First-principles data

| formula | theory | energy relative to the initial configuration [eV] |
|---|---|---|
| Si: the Si(001) surface with 1 B, 2 Cl and 3 Si added, structure 4dcfb8 | PBEsol | -2.90 |